Simulation summary

Ca2AuN (Cmcm)
functional: DFT-r2SCAN
modulus of rigidity: 34 GPa
E: 86 GPa

Co2ZnGe (Fm-3m)
functional: DFT-r2SCAN
modulus of rigidity: 84 GPa
E: 219 GPa

sodium tetrahydridogallate (#121)
functional: DFT-r2SCAN
modulus of rigidity: 9.3 GPa
E: 23 GPa

beryllium (#194), spin polarisation off
functional: DFT-PBE
modulus of rigidity: 151 GPa
E: 321 GPa
expt.: Be (hcp, P63/mmc): shear modulus 145 GPa (polycrystal, 298 K, hot extruded from powder, textured, torsion test), Young's modulus 303 GPa

AlGeMoO6 (#65)
functional: r2SCAN+U
modulus of rigidity: 144 GPa
E: 362 GPa

BaRu2Sb2 (#139)
functional: DFT-r2SCAN
modulus of rigidity: 35 GPa
E: 88 GPa

V3Ir11 (#65)
functional: DFT-PBE
modulus of rigidity: 210.1 GPa
E: 518 GPa

IrNb3S6 (P6322)
functional: DFT-r2SCAN
modulus of rigidity: 81 GPa
E: 196 GPa